Computed values

We ran LAK on r²SCAN geometries on GaP (F-43m) with Ge on 6.25% of the P sites (1.5×10²¹ cm⁻³) (periodic array of neutral dopants, at the undoped r2SCAN lattice, no spin-orbit coupling) (remark: the same calculation in HSE06 missed its lab check) and found that its rigid-band m*_opt of the dopant-free host at matched hole concentration is 0.510 m0 and its unscreened plasma frequency ħω_p (rigid-band model of the undoped host, same hole density) is 2.04 eV.
We ran r²SCAN on r²SCAN+rVV10 geometries on 2H-MoTe2 (P63/mmc) with Nb on 4.17% of the Mo sites (5.4×10²⁰ cm⁻³) (bulk layered crystal, periodic array of neutral dopants, at the undoped r2SCAN+rVV10 lattice, no spin-orbit coupling) (remark: the same calculation in HSE06 missed its lab check) and found that its rigid-band m*_opt of the dopant-free host at matched hole concentration is 1.25 m0 and its unscreened plasma frequency ħω_p (rigid-band model of the undoped host, same hole density) is 0.774 eV.
We ran LAK on r²SCAN geometries on BAs (F-43m) with Si on 1.56% of the As sites (5.7×10²⁰ cm⁻³) (periodic array of neutral dopants, at the undoped r2SCAN lattice, no spin-orbit coupling) (remark: the same calculation in HSE06 missed its lab check) and found that its rigid-band m*_opt of the dopant-free host at matched hole concentration is 0.338 m0 and its unscreened plasma frequency ħω_p (rigid-band model of the undoped host, same hole density) is 1.53 eV.
We ran r2SCAN on Mg-doped GaP (F-43m, 7.7×10²⁰ cm⁻³, 3.12% of Ga sites substituted) (periodic charge-neutral doping, pristine r2SCAN lattice constants, SOC not included) (remark: the same calculation in HSE06 missed its lab check) and found that its rigid-band m*_opt of the dopant-free host at matched hole concentration is 0.456 m0 and its unscreened plasma frequency ħω_p (rigid-band model of the undoped host, same hole density) is 1.53 eV.
We ran r2SCAN on H-doped cubic SrTiO3 (Pm-3m) with 4.17% of the O sites substituted (2.1×10²¹ cm⁻³) (periodic charge-neutral doping, pristine r2SCAN lattice constants, SOC not included) (remark: the same calculation in HSE06 missed its lab check) and found that its rigid-band electron optical effective mass of the undoped host at equal carrier density is 0.783 m0 and its unscreened ħω_p (undoped host, rigid bands, same electron concentration) is 1.92 eV.
We ran TASK on r²SCAN geometries on α-phase Ga2O3 (space group R-3c) with 3.12% of the Ga atoms replaced by Sn (1.3×10²¹ cm⁻³) (periodic charge-neutral doping, pristine r2SCAN lattice constants, SOC not included) (remark: the same calculation in HSE06 missed its lab check) and found that its rigid-band electron optical effective mass of the undoped host at equal carrier density is 0.447 m0 and its unscreened ħω_p (undoped host, rigid bands, same electron concentration) is 2.00 eV.
We ran HSE06 on r²SCAN geometries on bulk GaP (F-43m) in which Zn substitutes for 6.25% of the Ga (N_Zn = 1.5×10²¹ cm⁻³) (periodic charge-neutral doping, pristine r2SCAN lattice constants, SOC not included) (remark: this method missed its lab check) and found that its rigid-band m*_opt of the dopant-free host at matched hole concentration is 0.475 m0 and its unscreened plasma frequency ħω_p (rigid-band model of the undoped host, same hole density) is 2.12 eV.